## amorphous InGaZnO4 quenched at 270 K/ps, Zn atom (bonded to 5 O; 3.59 Å from the defect) at interstitial H (charge -1; as H on metal; nearest metals In at 1.8 Å, In at 2.8 Å, Zn at 3.1 Å, Ga at 3.1 Å and Zn at 3.3 Å)
HSE06 on r2SCAN geometries results
remark: such values missed their lab check; a learned potential made the glass; usually not the lowest form at this charge
nuclear quadrupole coupling constant C_Q of ⁶⁷Zn: 24.9 MHz